Simulation summary

Formula & Case & Functional & Remark & Result \\
\hline
GaN(10$\bar{1}$0) (clean surface) & Ga atom (in CH3Ga; bonded to C, and to 2 N and Ga of the surface) of reacted GaMe3 (split into CH3Ga (on Ga and N) and 2 × CH3 (on Ga)), adsorbed at an areal density of 1.01/nm² & HSE06 ΔSCF on r²SCAN+rVV10 geometries & not checked against measurements; other products may be lower & Ga 2p3/2 CLS (ref. Ga bound to 3 C in GaMe3 gas) 0.00 eV \\
a-InGaZnO$_{4}$ functionalized with OH at 6.9 groups/nm² & surface Ga atom (bonded to 4 O, and to N of the adsorbate; 1.0 Å below the adsorbate-free surface's top heavy atom) beside the adsorbed product of the step O-Zr(NMe2)3* + H2O → O-Zr(NMe2)2(OH)* + HNMe2 (earlier: Zr(NMe2)4 binds at O-H and loses NMe2 as HNMe2), adsorbed at an areal density of 0.86/nm² & r²SCAN ΔSCF on r²SCAN+rVV10 geometries & its lab check passed, but had no case like this; one small patch, and a learned potential made the glass; the surface is metastable, as it has a lower form; the product may have lower forms & Ga 2p3/2 BE shift from the substrate signal 0.06 eV; Ga 2p3/2 BE shift from the substrate line (initial-state part only) -0.15 eV; final-state component of the Ga 2p3/2 CLS (referenced to the substrate line) 0.21 eV \\
hydroxylated β-Ga$_{2}$O$_{3}$(010) (5.8 terminal OH/nm², 5.8 bridging OH/nm²) & Ga atom (in CH2Ga; bonded to C, and to 3 O of the surface) of the adsorbed product of the step O-GaMe2* → O-Ga(CH2)* + CH4 (earlier: GaMe3 binds at O-H and loses Me as CH4), adsorbed at an areal density of 0.73/nm² & r²SCAN ΔSCF on r²SCAN+rVV10 geometries & its lab check passed, but had no case like this; the product may have lower forms & Ga 2p3/2 BE shift from the substrate signal 0.36 eV; Ga 2p3/2 BE shift from the substrate line (initial-state part only) 0.43 eV; final-state component of the Ga 2p3/2 CLS (referenced to the substrate line) -0.07 eV \\
GaAs(110) (clean surface) & surface Ga atom (bonded to 3 As, and to F of the adsorbate; 0.3 Å below the adsorbate-free surface's top heavy atom; one of 4 alike) beside reacted SF6 (split into F3S (with no bond to the surface) and 3 × F (on Ga)), adsorbed at an areal density of 0.74/nm² & PBEsol ΔSCF on r²SCAN+rVV10 geometries & its lab check passed, but had no case like this; other products may be lower & Ga 2p3/2 BE shift from the substrate signal 0.35 eV \\